Computed values

PET-OMat-S (machine-learned potential) run on Ga3TiSn2N2 (P3m1) (remark: without LO-TO splitting) finished: highest Γ-point phonon frequency = 706 cm⁻¹
DFT (PBEsol) run on layered perovskite Sr2MoO4 (I4/mmm, tetragonal), +3.6% shear strain between [110] and [001] finished: N(E) within ~0.2 eV of E_F = 0.359 states/eV per atom, energy difference ΔE with respect to the unstrained lattice = 3.406 meV per atom, σ_shear = 2.189 GPa